Task: estimate the r2SCAN result for neutral sulfur on the tin site in Ca$_{2}$SnS$_{4}$ [Pbam] (simulation box of 28 atoms).
Answer: average displacement of first-nearest-neighbor atoms away from the defect site -0.037 Å and largest host-atom relaxation distance 0.746 Å

Task: estimate the PBEsol result for Ni$_{6}$Co$_{2}$Cu$_{3}$Al [Immm].
Answer: computed band gap E$_{g}$ 0.00 eV

Q: What does PBEsol give for Eu substituting for Ba in BaAuZn2Ga [I4mm] (1 in 5)?
A: The substitutional energy is -0.16 eV.

Q: What does r2SCAN give for a neutral vacant zirconium site (next to 12 Zr) in Zr$_{6}$AuAg [I4/mmm] (simulation box of 32 atoms)?
A: The density of states within about 0.4 eV of the Fermi energy is 0.930 states/eV per atom.

Q: What does AM05+U+SOC give for zinc-blende ZnS [F-43m]?
A: The computed max. energy gap near E$_{F}$ is 2.495 eV and the computed energy gap between occupied and unoccupied states is 2.495 eV.
As measured, ZnS (F-43m) has a band gap of 3.54 eV (zincblende, 300 K, direct).

Task: estimate the HSE06 result for vanadium-site titanium (site 3 of 3) in Ta$_{4}$V$_{3}$Rh [P4/mmm] (1 of 12 replaced).
Answer: substitutional energy 0.51 eV

Q: What does HISS give for the (110) facet of IrNiCuAl [F-43m] (d$_{slab}$ = 6.2 Å)?
A: The computed band gap E$_{g}$ is 0.00 eV.

Task: estimate the HSE06 result for Ag substituting for Cu (11-fold site) in MgYSc2Cu4 [R-3m] (1 in 16).
Answer: density of states within about 0.4 eV of the Fermi energy 0.525 states/eV per atom

Q: What does PBEsol give for Nb$_{3}$W [R-3m]?
A: The cell volume per atom is 16.9 Å^3/atom.

Q: What does PBEsol give for FeW$_{15}$B$_{8}$ [Imm2]?
A: The density of states within about 0.4 eV of the Fermi energy is 0.543 states/eV per atom, the spin polarization ratio near the Fermi energy is -6.99 % and the maximum local spin moment is 1.193 μB.

Q: What does r2SCAN+SOC give for a neutral vacant tungsten site (site 2 of 2) in Ta$_{3}$W$_{2}$N$_{5}$ [Amm2] (simulation box of 50 atoms)?
A: The density of states within about 0.4 eV of the Fermi energy is 0.218 states/eV per atom.

Q: What does rev-vdW-DF2 give for Nb9TeSe5 [Fmm2]?
A: The cell volume per atom is 20.0 Å^3/atom.

Q: What does PBEsol give for LaAu2ZnGa [I-4m2]?
A: The wavenumber of the lowest-lying optical phonon at the Brillouin zone centre (negative if imaginary) is 40.05 cm^-1.

Task: estimate the r2SCAN result for La$_{2}$Ir$_{4}$GaAs$_{3}$ [P-4m2].
Answer: unit-cell edge length a 4.244 Å and unit-cell edge length c 10.31 Å

Task: estimate the rMGGAC result for Rb$_{2}$PdBrCl$_{2}$I [Amm2] (remark: doubtful).
Answer: hole effective mass (harmonic mean over directions) 2.437 m₀

Task: estimate the r2SCAN result for the (010) facet of NbRh [P2$_{1}$/m] (d$_{slab}$ = 6.8 Å).
Answer: mean nearest-neighbor separation 2.602 Å, film thickness measured between the outermost atomic centers 4.525 Å and smallest interatomic separation 2.600 Å